Computed values

SnNi5 (R32), ↑↓↑↓ spin stacking of (10-10) planes | TM (remark: doubtful: it includes the strain energy of another functional's geometry) | energy with respect to the ferromagnetically initialized state 0.49 meV per Ni atom
Rb2SrCdAs2 (P-4m2) | r2SCAN+D4+SOC | ΔEf -0.76 eV atom⁻¹
zinc-blende BeS (F-43m), +1% biaxial strain in the (001) plane | SevenNet-l3i5 (machine-learned potential) | average volume per atom 14.6 A^3/atom
NiPt4CrP (P4/mmm) | PET-OMat-S (machine-learned potential) | lowest optical phonon frequency at Γ (imaginary shown as negative) 64.34 cm⁻¹
Al4CuCo2 (I4/mmm) | DFT-PBEsol | lowest optical phonon frequency at Γ (imaginary shown as negative) 68.30 cm⁻¹
Al3Lu9SO2 (P-3m1) | DFT-PBEsol | ΔEf -1.12 eV atom⁻¹
SiGe (P-4m2), under biaxial strain of +1.5% in the (100) plane, other dimensions fixed | DFT-r2SCAN | median of the energy distribution of optical transitions 3.860 eV | strain energy per atom 5.874 meV atom⁻¹ | average in-plane stress (σxx + σyy)/2 (tensile > 0) 3.053 GPa
Ga2Cu2ZrHf (P-6m2), P-6m2 site ordering, fraction of unlike pairs = 75% | rev-vdW-DF2 (remark: doubtful: it includes the strain energy of another functional's geometry) | energy measured from that of the P-6m2 ordering with an unlike-pair fraction of 50% -11.86 meV atom⁻¹
Mn2BaPSb (I4mm), FM ordering | PBEsol+SOC | density of states N(E) averaged over approximately EF ± 0.4 eV 0.716 states/eV per atom | max. atomic spin moment ms 1.805 μ_B | largest orbital moment magnitude on any atom 0.037 μ_B
Ga2CaGeO6 (R-3) | DFT-PBEsol (remark: doubtful) | directionally averaged hole effective mass (harmonic mean) 1.646 m_e
SrCaPb (Pnma), +2.4% shear strain between [010] and [001] | DFT-HSE06 | theoretical E_gap 0.66 eV
Ir2VAl (Fm-3m) | vdW-DF-cx | density of states N(E) averaged over approximately EF ± 0.2 eV 1.247 states/eV per atom | ⟨vF⟩ 1.782 10⁵ m/s | spin polarisation of the electronic states near the Fermi level 64.81 % | max. atomic spin moment ms 1.292 μ_B
Ga2Ir4Sr4SiGe (I4mm), uniaxially strained by +2.4% along [100], zero transverse strain | DFT-r2SCAN | nearest-neighbor distance averaged over all atoms 2.704 Å | min. Si–1NN distance 2.404 Å | longest Si bond length in the first coordination shell 2.404 Å
GeC (P63/mmc), -3.6% uniaxial strain along [0001], other dimensions held | evGW0@r2SCAN | theoretical minimum direct energy gap 0.723 eV
B1 cadmium monoxide, under biaxial strain of +2% in the (001) plane, other dimensions fixed | vdW-DF3-opt2 | density of states N(E) averaged over approximately EF ± 0.2 eV 0.248 states/eV per atom | ⟨vF⟩ 2.198 10⁵ m/s | strain energy per atom 9.080 meV atom⁻¹ | average in-plane stress (σxx + σyy)/2 (tensile > 0) 5.315 GPa
Zn3Cd3SeTe5 (P3m1) | Stillinger-Weber (force field) (remark: without LO-TO splitting) | highest phonon wavenumber at q = 0 (without LO–TO splitting) 288 cm⁻¹